First-principles data

Formula, Symmetry, Method, r2SCAN Eg w/ SOC [eV]
C18H22N2O10, P-1, r²SCAN+SOC, 2.40
Cs2CuAuCl6, I4/mmm, r²SCAN+SOC, 0.38
silver indium fluoride Ag2InF5, Cmcm, r²SCAN+SOC, 1.53
BrCa6H2N3, P-3m1, r²SCAN+SOC, 2.50
B3Na2O8Sb, P2_1/c, r²SCAN+SOC, 4.66
CeCuNTe, P4/nmm, r²SCAN+SOC, 0.11
F3H3InN, Aem2, r²SCAN+SOC, 5.12
N4O9Ra3Si6, P3, r²SCAN+SOC, 4.76